Computed values

* InAl7N5AsP2 in Pm, monoclinic, +1% uniaxial strain along [010]: PET-OMAD-S (machine-learned potential) lowest optical phonon at the zone centre (negative if imaginary) 61.55 cm⁻¹
* tetradymite-type Bi2Te2Se in R-3m, +3.6% shear strain between [11-20] and [1-100]: rev-vdW-DF2 lowest optical phonon at the zone centre (negative if imaginary) 37.07 cm⁻¹
* HgSb2Se2Cl2 in C2/m, monoclinic, +0.8% biaxial strain in the (001) plane: DFT (r2SCAN) lowest optical phonon at the zone centre (negative if imaginary) -34.81 cm⁻¹
* Sc4AsSe3 in Cmmm, orthorhombic, +3% biaxial strain in the (001) plane, other dimensions held: PET-OMat-S (machine-learned potential) lowest optical phonon at the zone centre (negative if imaginary) 70.34 cm⁻¹
* Sr4ZnCdBi4 in Cm, monoclinic: DFT (r2SCAN) lowest optical phonon at the zone centre (negative if imaginary) 43.99 cm⁻¹
* CsKAsH in P3m1: hybrid DFT (HSE06) lowest optical phonon at the zone centre (negative if imaginary) 42.61 cm⁻¹
* Ag2HgSbTe4 in I-42m, tetragonal: DFT (PBEsol) lowest optical phonon at the zone centre (negative if imaginary) 23.85 cm⁻¹
* NbTi2CN2 in Amm2: SevenNet-0 (machine-learned potential) lowest optical phonon at the zone centre (negative if imaginary) 78.23 cm⁻¹
* In3Ga2P4Sb in Cm, monoclinic: DFT (PBEsol) lowest optical phonon at the zone centre (negative if imaginary) 53.75 cm⁻¹
* L12 VIr3, at 3 GPa: DFT (PBEsol) lowest optical phonon at the zone centre (negative if imaginary) 126.7 cm⁻¹
* K2Na2OSe in P4mm, tetragonal, +1.6% biaxial strain in the (100) plane: DFT (PBEsol) lowest optical phonon at the zone centre (negative if imaginary) -54.99 cm⁻¹, mean electronic relative permittivity 3.833, long-wavelength refractive index (mean over directions) 1.958
* LaZrCu2Sb2 in P-3m1, trigonal: hybrid DFT (HSE06) lowest optical phonon at the zone centre (negative if imaginary) 75.14 cm⁻¹
* Hf2TiZr6Ag3 in Cmmm, orthorhombic, +1.5% biaxial strain in the (001) plane: DFT (r2SCAN) lowest optical phonon at the zone centre (negative if imaginary) 79.22 cm⁻¹
* Na2GeTeO6 in R-3, rhombohedral: MACE-MPA-0 (machine-learned potential) lowest optical phonon at the zone centre (negative if imaginary) 23.29 cm⁻¹
* ZrTi2S5Se in Cm, monoclinic: r2SCAN+rVV10 lowest optical phonon at the zone centre (negative if imaginary) 65.51 cm⁻¹
* TiAgB in Cmcm, orthorhombic, +2.4% biaxial strain in the (100) plane: hybrid DFT (HSE06) lowest optical phonon at the zone centre (negative if imaginary) 130.2 cm⁻¹
* GdRu2 in Fd-3m, cubic, on the lattice of GdFe2: MACE-MPA-0 (machine-learned potential) lowest optical phonon at the zone centre (negative if imaginary) 102.3 cm⁻¹
* K4H2ClBr in P2/m, monoclinic: hybrid DFT (HSE06) lowest optical phonon at the zone centre (negative if imaginary) 56.20 cm⁻¹
* ZrTi2C in Cmmm, orthorhombic: DFT (PBEsol) lowest optical phonon at the zone centre (negative if imaginary) 166.4 cm⁻¹, electron-phonon coupling constant λ 0.400, electrons' mean free path at 300 K 4.192 nm
* Hf6CO2 in P-31m, trigonal: DFT (PBEsol) lowest optical phonon at the zone centre (negative if imaginary) 88.79 cm⁻¹, resistivity from phonons at 300 K (in the basal plane) 113.9 μΩ cm, resistivity from phonons at 300 K (along c) 119.7 μΩ cm, electron-phonon coupling constant λ 0.764, electrons' mean free path at 300 K 1.867 nm
* K4ZnSb2 in R-3m, rhombohedral, +2% biaxial strain in the (10-10) plane: hybrid DFT (HSE06) lowest optical phonon at the zone centre (negative if imaginary) 27.00 cm⁻¹
* ZnIn4As4S in R3m, rhombohedral: DFT (r2SCAN) lowest optical phonon at the zone centre (negative if imaginary) 32.20 cm⁻¹
* Mg4TaO5 in I4/m, tetragonal: PET-OMat-S (machine-learned potential) lowest optical phonon at the zone centre (negative if imaginary) 117.7 cm⁻¹
* CaLa2Ir in R-3m: PET-OMat-S (machine-learned potential) lowest optical phonon at the zone centre (negative if imaginary) 50.62 cm⁻¹